Li2BaGeS3Se (space group Cm) | PBEsol | electron effective mass m*: 0.41 m_0
BaSrRhH5 (space group Imm2, No. 44) | HSE06 | electron effective mass m*: 0.62 m_0
AuInS2 (space group P42/m, No. 84), +1% biaxial strain parallel to (001) | MGGAC | electron effective mass m*: 1.45 m_0
Sn2HfF8 (space group C2/m, No. 12) | SCAN+rVV10 (remark: doubtful: it relaxed to a cell whose proportions differ from the given one's by over 8%) | electron effective mass m*: 0.90 m_0
marcasite iron(II) disulfide, ε_[010] = -1.2%, uniaxial | r2SCAN | electron effective mass m*: 1.57 m_0
Li2SiWO6 (space group R3, No. 146) | r2SCAN | electron effective mass m*: 1.45 m_0
OsIn3 (space group P42/mnm, No. 136) | r2SCAN | electron effective mass m*: 0.58 m_0
scheelite-type barium molybdate | PBEsol (remark: doubtful) | electron effective mass m*: 2.38 m_0
fcc Ar (space group Fm-3m), at 4.5 GPa | LDA | electron effective mass m*: 0.47 m_0; vs experimental value: Ar (solid, Fm-3m) at ambient pressure: electron mass = 0.45 m_e (from Wannier series of CH3I impurity, impurity exciton spectra)
Bi2CN2O2 (space group P-3m1) | SCAN | electron effective mass m*: 0.66 m_0
C10H6S2 (space group P-1, No. 2), at 1 gigapascals | SCC-DFTB+LJ (tight binding) (remark: doubtful) | electron effective mass m*: 5.05 m_0
InAlS2 (space group Cm, No. 8) | PBEsol | electron effective mass m*: 0.21 m_0
C5H5BrClN (space group Pca21, No. 29), at 1.5 gigapascals | HISS | electron effective mass m*: 2.38 m_0
sulphur trioxide (space group P21/c, No. 14), ε_[001] = -1%, uniaxial | rev-vdW-DF2 | electron effective mass m*: 0.82 m_0
CuHS (space group Aem2, No. 39) | LDA | electron effective mass m*: 0.22 m_0
CaGeS2O8 (space group R-3m, No. 166) | r2SCAN (remark: doubtful) | electron effective mass m*: 0.96 m_0
CsNa2SbSe4 (space group I-42m, No. 121), ε_[100] = +0.8%, uniaxial | PBEsol | electron effective mass m*: 0.72 m_0
LaMgPS (space group R-3m, No. 166) | PBEsol | electron effective mass m*: 0.41 m_0
open-framework silicon (Si24) | MS0 | electron effective mass m*: 0.32 m_0; vs experimental value: Si (phase not stated): electron mass = 0.19 m_e (smallest effective mass)
alpha-rhombohedral boron, ε_[11-20] = -1.6%, uniaxial | r2SCAN | electron effective mass m*: 0.63 m_0; vs experimental value: unstrained B (β-rhombohedral, R-3m): electron mass = 4.5 m_e
Mg2HfGeO6 (space group R3, No. 146), ε_[0001] = +3.6%, uniaxial | SCAN | electron effective mass m*: 0.46 m_0
NaLiZnO2 (space group P3m1, No. 156) | TASK (remark: doubtful: differences from other cells or methods may come from unequal k-meshes, smearings or other settings) | electron effective mass m*: 0.39 m_0
K2CuC2O6 (space group Fdd2), at 3 GPa | r2SCAN+D3(BJ) (remark: doubtful) | electron effective mass m*: 9.21 m_0
C4H7BrINTe2 (space group Cc, No. 9), ε_[001] = +2%, uniaxial | PBEsol | electron effective mass m*: 2.02 m_0
Ge4SnO5 (space group I4) | vdW-DF-cx | electron effective mass m*: 0.82 m_0
Rb2HfClBr5 (space group I4mm, No. 107) | r2SCAN (remark: doubtful) | electron effective mass m*: 1.41 m_0
Sn3Si3N8 (space group R3, No. 146) | PBEsol | electron effective mass m*: 0.23 m_0
Ba2MgB2O6 (space group R-3m, No. 166) | PBEsol | electron effective mass m*: 0.48 m_0
Zn2HfZrN4 (space group P2/m) | PBEsol (remark: doubtful) | electron effective mass m*: 0.57 m_0
C2HgN2 (space group I-42d, No. 122) | HSE06+D3 | electron effective mass m*: 1.35 m_0
bismuth oxide fluoride (space group R-3m, No. 166), under +3% shear between [1-100] and [0001] | rVV10 | electron effective mass m*: 0.51 m_0
Sc3GaAl3N7 (space group R3m, No. 160), ε_[1-100] = -1%, uniaxial | r2SCAN (remark: doubtful) | electron effective mass m*: 0.47 m_0